DFT results

DFT (r2SCAN) predicts that InZn2Pd5Y2 (space group P4/mbm) has an absorption of a small sphere in water (400 to 700 nm) of 22 μm²/μm³ and an absorption of a small sphere in water (700 to 1350 nm) of 4.7 μm²/μm³.
r²SCAN+rVV10 predicts that Ba2Pd3ZnSb4 (space group P-4m2) has an absorption of a small sphere in water (400 to 700 nm) of 19 μm²/μm³ and an absorption of a small sphere in water (700 to 1350 nm) of 10 μm²/μm³.
DFT (r2SCAN) gives Pd6Sb2As (space group P-62m) an absorption of a small sphere in water (400 to 700 nm) of 20 μm²/μm³ and an absorption of a small sphere in water (700 to 1350 nm) of 6.3 μm²/μm³.
DFT (r2SCAN) gives In3Mg3Y2 (space group Pmmm) an absorption of a small sphere in water (400 to 700 nm) of 16 μm²/μm³ and an absorption of a small sphere in water (700 to 1350 nm) of 5.3 μm²/μm³.